{"compound": "NbO-type ReN", "method": "the RPA on formation and cohesion (on r2SCAN's orbitals)", "E_f (RPA) [eV atom⁻¹]": 0.09, "cohesive energy E_coh from ACFDT-RPA [eV atom⁻¹]": 6.23}
{"compound": "BaAl2Sb2O7", "space_group": "R32, no. 155", "method": "the RPA on formation and cohesion (on r2SCAN's orbitals)", "E_f (RPA) [eV atom⁻¹]": -2.59, "cohesive energy E_coh from ACFDT-RPA [eV atom⁻¹]": 5.16}
{"compound": "orthorhombic LaYO3", "method": "the RPA on formation and cohesion (on r2SCAN's orbitals)", "E_f (RPA) [eV atom⁻¹]": -3.75}
{"compound": "cristobalite-type BAsO4", "space_group": "I-4, no. 82", "method": "the RPA on formation and cohesion (on r2SCAN's orbitals)", "remark": "from grey As", "E_f (RPA) [eV atom⁻¹]": -1.91}
{"compound": "Ca2In5Bi", "space_group": "Pbam, no. 55", "method": "the RPA on formation and cohesion (on r2SCAN's orbitals)", "remark": "from fcc In", "E_f (RPA) [eV atom⁻¹]": -0.34}
{"compound": "Ir(NO2)3", "space_group": "R3, no. 146", "method": "the RPA on formation and cohesion (on r2SCAN's orbitals)", "E_f (RPA) [eV atom⁻¹]": -0.19, "cohesive energy E_coh from ACFDT-RPA [eV atom⁻¹]": 3.82}
{"compound": "AlGe5", "space_group": "Imm2, no. 44", "method": "the RPA on formation and cohesion (on r2SCAN's orbitals)", "E_f (RPA) [eV atom⁻¹]": 0.09, "cohesive energy E_coh from ACFDT-RPA [eV atom⁻¹]": 3.67}
{"compound": "ScRhSi", "space_group": "Pnma, no. 62", "method": "the RPA on formation and cohesion (on r2SCAN's orbitals)", "E_f (RPA) [eV atom⁻¹]": -1.09, "cohesive energy E_coh from ACFDT-RPA [eV atom⁻¹]": 5.78}